DFT results

Task: estimate the r2SCAN result for interstitial Zn in MoN (space group Pnma).
Answer: Bader charge of Zn 0.64 e, magnetic moment of Zn 0 μB, relaxation volume 16.0 Å³, shortest Zn-N distance 1.86 Å and shortest Zn-Mo distance 2.38 Å